Simulation summary

Calculations on the silver antimony disulfide (100) surface (space group Pnma) (15.4 Å film) with HISS yield an E_vac − E_VBM of 6.4 eV.
Calculations on the ordered In0.5Al0.5N (100) surface (space group Pna2_1) (8.6 Å film) with HSE06 yield an E_vac − E_VBM of 5.9 eV.
Calculations on Pb substituting for Ag in a sheet of Ag2HfCl6 (1 in 8) with HISS yield an E_vac − E_VBM of 3.8 eV.
With rMS-RPBEl, we obtain for the Ag2SnSSe2 (010) surface (space group Cmc2_1) (10.9 Å film) an E_vac − E_VBM of 5.3 eV.
With r2SCAN, we obtain for a two-dimensional (2D) nanosheet of MgMn2O8 an E_vac − E_VBM of 8.7 eV.
With PBEsol, we obtain for the (010) surface of GaAl3BAs5 (space group Imm2) (7.7 Å film) an E_vac − E_VBM of 4.9 eV.
With r2SCAN, we obtain for the BeZnS2 (010) surface (space group Pmn2_1) (21.7 Å film) an E_vac − E_VBM of 6.2 eV.
With rVV10, we obtain for a sheet of Ga2Se3 (space group C2/m) (2 layers) an E_vac − E_VBM of 5.4 eV.
With HISS, we obtain for S substituting for I in a sheet of SrHI (1 in 8) (remark: doubtful) an E_vac − E_VBM of 7.7 eV.
With HISS+SOC, we obtain for the ordered InAs0.2Sb0.8 (100) surface (space group I-4) (5.1 Å film) an E_vac − E_VBM of 4.8 eV.
Calculations on a neutral sulfur-on-tungsten antisite defect (6-fold site) in a sheet of WSTe (36-atom cell) with HISS+SOC yield an E_vac − E_VBM of 5.1 eV.
Calculations on the CaHgI2 (11-20) surface (space group R-3m) (6.6 Å film) with HSEsol yield an E_vac − E_VBM of 6.3 eV.